Simulation summary

The etch step (*Si)2(*SiF)SnF + HF(g) → (*Si)(*SiF)SnF2 + *SiH (HF breaking the Sn-Si back bond; Sn in place of the reacting Si atom) on F/Si(100)-(2×1) with F-Si-Si-F dimers (A$_{cell}$ = 1.18 nm²) was studied in HSE06-D3(BJ)//r2SCAN+rVV10 with a ωB97M-V cluster correction (remark: not checked against measurements), where its reactant adsorption energy (negative if bound) equals -0.59 eV and its product energy relative to the separated reactants equals 0.19 eV.